At the transition-state theory on optB88-vdW//r2SCAN+rVV10 level, (cyclopentadienyl)tris(dimethylamido)hafnium adsorbed on a full inhibitor layer of benzenethiol (bound by PhSH → C6H5S* + ½ H2; 2.0 per nm²), less one molecule per cell, on clean (110) facet of W (1.48 nm² periodic slab, gas held at 10 Pa) (remark: not checked against measurements; with estimated vibrations) shows a lg θeq for molecular adsorption at 250 °C, with no reactions considered of -0.6. According to transition-state theory on rev-vdW-DF2//r2SCAN+rVV10, MoCl5 adsorbed on a full inhibitor layer of pyridine (bound by pyridine → C5H4N* + ½ H2; 4.2 per nm²) on clean (111) facet of Pt (1.67 nm² periodic slab, gas held at 10 Pa) (remark: not checked against measurements; each molecule is taken to wait as the bound ion; the adsorbed precursor is ionized, so this holds only at about one per cell; with estimated vibrations) has a lg θeq for molecular adsorption at 400 °C, with no reactions considered of -0.3. At the transition-state theory on optB88-vdW//r2SCAN+rVV10 level, bis(1-dimethylamino-2-propoxo)copper adsorbed on methylated a-SiO2 (SiOCH model) with 2.8 Si-CH3 and 1.4 OH per nm² (1.45 nm² periodic slab, gas held at 10 Pa) (remark: not checked against measurements; one patch of a glass that a learned potential made; the slab may have a lower form) shows a lg θeq for molecular adsorption at 250 °C, with no reactions considered of -0.2. According to transition-state theory on r2SCAN+rVV10, (benzene)(1,3-cyclohexadiene)ruthenium adsorbed on clean (111) facet of Cu (0.88 nm² periodic slab, gas held at 10 Pa) has a lg θeq for molecular adsorption at 250 °C, with no reactions considered of -4.7. According to transition-state theory on optB88-vdW//r2SCAN+rVV10, H2 adsorbed on a full inhibitor layer of butanethiol (bound by BuSH + OH* → C4H9S* + H2O; 4.1 per nm²) on amorphous MoO3 with 4.1 OH per nm² (a model of molybdenum's native oxide) (1.46 nm² cell, gas at 10 Pa) (remark: r2SCAN+rVV10 missed its lab check on layers' densities and losses; one patch of a glass that a learned potential made) has a lg θeq for molecular adsorption at 250 °C, with no reactions considered of -7.5. According to transition-state theory on ωB97M-V//r2SCAN+rVV10, H2 adsorbed on a full inhibitor layer of ethanol (bound by EtOH + OH* → C2H5O* + H2O; 3.4 per nm²) on model native oxide of W: a-WO3, 4.1 OH nm⁻² (1.46 nm² periodic slab, gas held at 10 Pa) (remark: r2SCAN+rVV10 missed its lab check on layers' densities and losses; one patch of a glass that a learned potential made) has a lg θeq for molecular adsorption at 250 °C, with no reactions considered of -7.2. At the transition-state theory on rev-vdW-DF2//r2SCAN+rVV10 level, MoO2Cl2 adsorbed on a full inhibitor layer of (dimethylamino)trimethylsilane (bound by SiMe3(NMe2) → SiC5H14N* + ½ H2; 1.9 per nm²), less one molecule per cell, on bare cubic TaN(100), distorted (1.54 nm² periodic slab, gas held at 10 Pa) (remark: not checked against measurements; a better pose may have been missed; its electronic state is in doubt; the ideal slab's distortion is peculiar to this cell; with estimated vibrations) shows a lg θeq for molecular adsorption at 400 °C, with no reactions considered of 0.0. At the transition-state theory on r2SCAN+rVV10 level, tris(tert-butoxy)(hydroxy)silane adsorbed on a full inhibitor layer of (dimethylamino)trimethylsilane (bound by SiMe3(NMe2) → SiC5H14N* + ½ H2; 2.0 per nm²) on bare Mo(110) (1.54 nm² cell, gas at 10 Pa) (remark: not checked against measurements; with estimated vibrations) shows a lg θeq for molecular adsorption at 250 °C, with no reactions considered of -9.3. At the transition-state theory on optB88-vdW//r2SCAN+rVV10 level, TaCl5 adsorbed on a full inhibitor layer of (dimethylamino)trimethylsilane (bound by SiMe3(NMe2) → SiC5H14N* + ½ H2; 1.9 per nm²), less one molecule per cell, on bare Ru(0001) (1.57 nm² cell, gas at 10 Pa) (remark: not checked against measurements; with estimated vibrations) shows a lg θeq for molecular adsorption at 400 °C, with no reactions considered of 0.0. According to transition-state theory on r2SCAN+rVV10, MoCl5 adsorbed on a full inhibitor layer of p-toluidine (bound by toluidine → C7H8N* + ½ H2; 5.6 per nm²) on clean TiN(100) (1.78 nm² periodic slab, gas held at 10 Pa) (remark: not checked against measurements; the adsorbed precursor is ionized, so this holds only at about one per cell; with estimated vibrations) has a lg θeq for molecular adsorption at 400 °C, with no reactions considered of -3.8. According to transition-state theory on r2SCAN+rVV10, HfCl4 adsorbed on a full inhibitor layer of butanethiol (bound by BuSH → C4H9S* + ½ H2; 7.0 per nm²) on clean (111) facet of Rh (0.99 nm² periodic slab, gas held at 10 Pa) (remark: not checked against measurements; r2SCAN+rVV10's magnetism here may be an artefact; with estimated vibrations) has a lg θeq for molecular adsorption at 250 °C, with no reactions considered of -10.5. According to transition-state theory on optB88-vdW//r2SCAN+rVV10, H2O adsorbed on a full inhibitor layer of 1-octanethiol (bound by OctSH + OH* → C8H17S* + H2O; 4.2 per nm²) on amorphous HfO2 film surface with an areal OH density of 6.7/nm² (1.19 nm² periodic slab, gas held at 10 Pa) (remark: r2SCAN+rVV10 missed its lab check on layers' densities and losses; one patch of a glass that a learned potential made) has a lg θeq for molecular adsorption at 250 °C, with no reactions considered of -2.7. According to transition-state theory on r2SCAN+rVV10, bis(tert-butylimido)bis(dimethylamido)molybdenum adsorbed on amorphous RuO2 film on Ru(0001) bearing 3.8 OH/nm² (model of the native oxide on Ru) (1.57 nm² periodic slab, gas held at 10 Pa) (remark: not checked against measurements; includes a change of the surface's moments; one patch of a glass that a learned potential made) has a lg θeq for molecular adsorption at 250 °C, with no reactions considered of 0.0. According to transition-state theory on HSE06-D3(BJ)//r2SCAN+rVV10, H2 adsorbed on Si(100)-(2×1), with one H on each dimer atom, carrying the product of Si-H* + Ru(cymene)(chd) → Si-Ru(cymene)(chd·H)* (1.18 nm² periodic slab, gas held at 10 Pa) (remark: not checked against measurements; the precursor's own reaction is doubtful) has a lg θeq for molecular adsorption at 250 °C, with no reactions considered of -6.7. According to transition-state theory on r2SCAN+rVV10, bis(ethylcyclopentadienyl)ruthenium adsorbed on bare (010) surface plane of NiSi (Pnma indexing, shortest cell edge along b) (1.13 nm² periodic slab, gas held at 10 Pa) (remark: not checked against measurements; crowded by its periodic images; the adsorbed molecule has a nearly broken bond; the slab has a lower form) has a lg θeq for molecular adsorption at 250 °C, with no reactions considered of 0.0. According to transition-state theory on r2SCAN+rVV10, MoCl5 adsorbed on a full inhibitor layer of aniline (bound by aniline → aniline*; 0.9 per nm²) on a-Al2O3 (F coverage: 7.2 nm⁻²) (1.11 nm² periodic slab, gas held at 10 Pa) (remark: not checked against measurements; one patch of a glass that a learned potential made; the slab has a lower form; with estimated vibrations) has a lg θeq for molecular adsorption at 400 °C, with no reactions considered of -7.2. According to transition-state theory on optB88-vdW//r2SCAN+rVV10, bis(acetylacetonato)dioxomolybdenum adsorbed on Cu2O(100) with 5.6×10¹⁴ cm⁻² bridging OH (copper native oxide model) (1.43 nm² periodic slab, gas held at 10 Pa) (remark: not checked against measurements; crowded by its periodic images) has a lg θeq for molecular adsorption at 250 °C, with no reactions considered of -3.0. At the transition-state theory on rev-vdW-DF2//r2SCAN+rVV10 level, HfCl4 adsorbed on pristine tetragonal W2N(001) adopting the β-Mo2N structure (1.46 nm² periodic slab, gas held at 10 Pa) (remark: not checked against measurements; its electronic state is in doubt; the slab has a lower form) shows a lg θeq for molecular adsorption at 250 °C, with no reactions considered of 0.0. According to transition-state theory on ωB97M-V//r2SCAN+rVV10, bis(ethylcyclopentadienyl)ruthenium adsorbed on a full inhibitor layer of octylphosphonic acid (bound by OctPO3H2 + NH2* → PC8H18O3* + NH3; 4.3 per nm²), less one molecule per cell, on amorphous Si3N4 with surface densities of 4.3 NH2 and 4.3 NH per nm² (1.16 nm² periodic slab, gas held at 10 Pa) (remark: not checked against measurements; one patch of a glass that a learned potential made; the reference layer relaxed to a lower form; the slab has a lower form; with estimated vibrations) has a lg θeq for molecular adsorption at 250 °C, with no reactions considered of -8.1. At the transition-state theory on HSE06-D3(BJ)//r2SCAN+rVV10 level, MoCl5 adsorbed on a full inhibitor layer of aniline (bound by aniline + OH* → C6H6N* + H2O; 3.3 per nm²), less one molecule per cell, on hydroxylated (0001) face of hexagonal La2O3 at an areal OH density of 10.0 nm⁻² (1.20 nm² periodic slab, gas held at 10 Pa) (remark: not checked against measurements; the adsorbed precursor is ionized, so this holds only at about one per cell; the slab has a lower form; the surface has many forms, and lower ones may exist; with estimated vibrations) shows a lg θeq for molecular adsorption at 400 °C, with no reactions considered of -0.2. At the transition-state theory on r2SCAN+rVV10 level, tricarbonyl(trimethylenemethane)ruthenium adsorbed on a full inhibitor layer of aniline (bound by aniline → C6H6N* + ½ H2; 3.4 per nm²), less one molecule per cell, on bare WC(0001), ending in W (0.88 nm² cell, gas at 10 Pa) (remark: not checked against measurements; the layer has a lower form; with estimated vibrations) shows a lg θeq for molecular adsorption at 250 °C, with no reactions considered of 0.0.